| crystal | symmetry | functional | remark | formation enthalpy [eV atom⁻¹] | measured |
|---|---|---|---|---|---|
| orthorhombic LuGaTe3 | Cmc21, no. 36 | HSE06+D3(BJ) | - | -0.94 | - |
| tetragonal Ba2MgF6 | I4/mmm, no. 139 | PET-MAD-S 1.6 (machine-learned potential) | - | -4.11 | - |
| trigonal Mo2TaW2N5 | P3m1, no. 156 | r2SCAN+SOC | doubtful: it includes the strain energy of another functional's geometry | -0.50 | - |
| rhombohedral LaPdAg2 | R3m, no. 160 | r2SCAN meta-GGA | - | -0.39 | - |
| orthorhombic MgCd3SeTe3 | Amm2, no. 38 | BEEF-vdW | - | -0.59 | - |
| tetragonal LaTiSi | P4/nmm, no. 129 | rev-vdW-DF2 | doubtful: it includes the strain energy of another functional's geometry | -0.57 | - |
| cubic RuAuZnSn | F-43m, no. 216 | HSE06 hybrid DFT | - | 0.06 | - |
| CuIn2PSe2 | I-4m2 | r2SCAN meta-GGA | - | -0.49 | - |
| tetragonal VNi2Si2 | I4/mmm, no. 139 | TPSS | doubtful: it includes the strain energy of another functional's geometry | -0.42 | - |
| orthorhombic ZnCdHg2SeTe3 | Pmm2, no. 25 | MS2 | doubtful: it includes the strain energy of another functional's geometry | -0.30 | - |
| tetragonal AuIn | I41/amd, no. 141 | DFT (PBEsol) | - | -0.08 | AuIn (phase not stated): formation enthalpy -10.8 kcal/mol (298.15 K) |
| BaBiO3 | R3 | r2SCAN+D4 | - | -1.95 | - |
| monoclinic Ba3RaPd2O6 | C2, no. 5 | HSE06 hybrid DFT | - | -2.01 | - |
| monoclinic Al3GaS2Se4 | Cm, no. 8 | DFT (PBEsol) | - | -0.79 | - |
| Sr2CaBN3 | P4/mmm | HSE06 hybrid DFT | doubtful: it includes the strain energy of another functional's geometry | -0.99 | - |
| BaAgAu2Zn | I-4m2 | MACE-MPA-0 (machine-learned potential) | - | -0.43 | - |
| trigonal B2Al4P5As | P3m1, no. 156 | DFT (PBEsol) | - | -0.23 | - |
| hexagonal Ti2RhPtSi2 | P-6m2, no. 187 | DFT (PBEsol) | - | -0.93 | - |
| Cd2HgZnS4 | P3m1 | r2SCAN meta-GGA | - | -0.69 | - |
| Ba2AuIn3 | Cm | HSE06 hybrid DFT | doubtful: it includes the strain energy of another functional's geometry | -0.59 | - |
| Zr3MoRh2 | P4/mmm | PET-OMat-S (machine-learned potential) | - | -0.57 | - |
| cubic Ca2TiSnO6 | Fm-3m, no. 225 | MS2 | - | -2.80 | - |
| tetragonal MgCuCd2Se4 | I-42m, no. 121 | MACE-MPA-0 (machine-learned potential) | - | -0.63 | - |
| tetragonal BaCdCu2Zn | I-4m2, no. 119 | DFT-LDA | doubtful: it includes the strain energy of another functional's geometry | -0.03 | - |